Task: estimate the DFT (LDA) result for the Ba₄Zr₃O₁₀ member of the Ruddlesden-Popper homologous series ((001)-oriented film, biaxial strain +2%, space group Cmce (No. 64)) (remark: not checked against measurements; its symmetry isn't settled).
Answer: strain energy relative to the unstrained cell 192.0 meV per formula unit and mean of the two in-plane principal stresses (tension taken as positive) 5.7 GPa